Simulation summary

rhombohedral ordered Hg0.5Cd0.5Cl (R-3m) was studied in DFT-r2SCAN, where its r2SCAN gap without SOC equals 1.59 eV.
SrB4O6F2 (P-1) was studied in DFT-r2SCAN, where its r2SCAN gap without SOC equals 6.56 eV.